Computed values

AlNi$_7$As$_2$ (space group I4/mmm, #139)
functional: DFT-r2SCAN
resistivity–mean free path product along the worst axis: 15.4 ×10⁻¹⁶ Ω m²

LiTl2VO4 (space group Cmc21)
functional: DFT-r2SCAN
V/N: 16.6 Å^3/atom

SnZnCa (space group P6$_3$mc, #186)
functional: DFT-HSE06
calculated energy gap including spin-orbit interaction: 0.00 eV

In$_2$Mg$_3$Ca$_3$ (space group P-62m, #189)
functional: DFT-r2SCAN
⟨q$_{Bader}$⟩(Ca): 1.31 e
⟨q$_{Bader}$⟩(Mg): 0.37 e
⟨q$_{Bader}$⟩(In): -2.51 e

Ir$_2$HfCa (space group P4/mmm, #123)
functional: DFT-r2SCAN
remark: metallic, and in good metals electrons carry most of the heat
B/G: 2.05
longitudinal speed of sound: 4.07 km s⁻¹
transverse sound velocity: 2.21 km s⁻¹
v$_m$: 2.47 km s⁻¹
Debye temperature: 278 K
κ$_L$,min: 0.68 W/m-K

Zr$_2$PdSe$_6$ (space group C2/m, #12)
functional: r²SCAN+rVV10
interband contribution to ε$_2$ at 3 eV: 8.7
interband contribution to ε$_2$ at 5 eV: 9.3

AlAu$_4$Cu$_5$ (space group P-1, #2)
functional: DFT-r2SCAN
Fermi-level density of states: 0.29 per eV per atom

Li$_{12}$K$_2$Te$_7$ (space group P-3, #147)
functional: r²SCAN shifted to the HSE06 gap
static refractive index n(0): 2.25
high-frequency dielectric constant: 5.07
589 nm refractive index: 2.39
zero-frequency electronic birefringence Δn(0): 0.001
birefringence Δn at 589 nm: 0.000
V$_d$: 12

Ni$_2$Ag$_3$F$_7$ (space group I4/mmm, #139)
functional: r²SCAN+U
B/G: 4.74
longitudinal speed of sound: 4.34 km s⁻¹
transverse sound velocity: 1.76 km s⁻¹
v$_m$: 2.00 km s⁻¹
Debye temperature: 253 K
κ$_L$,min: 0.79 W/m-K

yttrium(III) selenide (space group C2/c, #15)
functional: r²SCAN+rVV10
elastic stiffness constant C$_{46}$: 10.2 GPa

Ba2Au6ZnBi (space group C2/m)
functional: DFT-r2SCAN
ħω_p (intraband, unscreened): 3.41 eV
lowest principal unscreened plasma frequency: 2.08 eV
lowest plasmon energy: 8.77 eV
−ε$_1$/ε$_2$ at 633 nm: 0.46
opaque-surface solar absorptance α$_{sol}$: 40 %
VLT (10 nm film): 31 %

La2Ni8Sb (space group Amm2), 121Sb Mössbauer spectrum
functional: DFT-r2SCAN
antimony isomer shift referenced to InSb: 2.33 mm/s
Sb quadrupole coupling constant: -0.51 mm/s
EFG V$_{zz}$ (Sb): 1.17 ×10²¹ V/m²
EFG asymmetry parameter η at the Sb site: 0.41

Mn(SO4)F (space group P-1)
functional: r²SCAN+SOC
magnetic anisotropy energy density: 0.40 MJ/m³
magnetocrystalline energy: 0.21 meV per magnetic atom
μ₀H_a: 1.8 T
κ (magnetic hardness): 1.30
theoretical (BH)_max: 59 kJ/m³
spin magnetisation: 0.54 T

PdHgF$_5$ (space group C2/c, #15)
functional: DFT-r2SCAN
shortest Pd–F bond length: 1.95 Å
shortest Hg–F bond length: 2.21 Å

OsBa$_2$RbO$_6$ (space group P2$_1$/c, #14)
functional: DFT-r2SCAN
magnitude of the Ba quadrupole coupling constant: 56.2 MHz
highest zero-field quadrupole resonance frequency of the Ba nuclei: 31.4 MHz

In$_2$Rh$_2$Mg$_7$ (space group Immm, #71)
functional: DFT-r2SCAN
bandwidth of hyperbolic dispersion: 0.00 eV
⟨ε$_2$^inter⟩ (800–2500 nm): 39